Simulation summary

Tl2FrCl3 [No. 139]
functional: r2SCAN meta-GGA
average volume per atom: 37.8 A^3/atom

Pt2Mo-type Ni2Mo [No. 71], ε_biax = -4.5% in the (001) plane
functional: r²SCAN+rVV10
average volume per atom: 11.4 A^3/atom

Cu4Hg2SiGeS8 [Pm], -0.5% uniaxial strain along [100]
functional: r2SCAN meta-GGA
average volume per atom: 19.5 A^3/atom

SnPb4Se2Te3 [No. 160]
functional: r2SCAN meta-GGA
average volume per atom: 32.1 A^3/atom

BeCa3N2O [No. 123]
functional: r2SCAN meta-GGA
average volume per atom: 14.3 A^3/atom

AlGaScN3 [No. 156]
functional: GGA-PBEsol
average volume per atom: 9.7 A^3/atom

PtIr2 [No. 71]
functional: GGA-PBEsol
average volume per atom: 14.4 A^3/atom

In6N5P [No. 157]
functional: r²SCAN+rVV10
average volume per atom: 16.8 A^3/atom

Zn3Mg3S2Se4 [No. 8]
functional: SevenNet-l3i5 (machine-learned potential)
average volume per atom: 24.1 A^3/atom

Al2AsP [P-4m2]
functional: r2SCAN meta-GGA
average volume per atom: 21.7 A^3/atom

silver tellurate [No. 70]
functional: GGA-PBEsol
average volume per atom: 15.4 A^3/atom

Ga2CuLiSe4 [No. 121]
functional: sX-LDA
average volume per atom: 21.6 A^3/atom